DFT results

hydroxylated α-cristobalite SiO₂(101) (single silanols, 4.9 OH/nm²), band of the antisymmetric N-C stretch of CH3 bonded to N (the highest in wavenumber of 3 such; one mode per cell) at the reacting site after the step Hf-O-H* + SiH(NMe2)3 → Hf-O-SiH(NMe2)2* + HNMe2 (earlier: HfCl4 binds at O-H and loses Cl as HCl, then H2O replaces the grafted group's Cl with OH, releasing HCl (three times)), 1.6 nm² cell; r2SCAN+rVV10 (remark: not checked against measurements; the product may have lower forms); surface-normal component of the infrared intensity per cell: 62 km/mol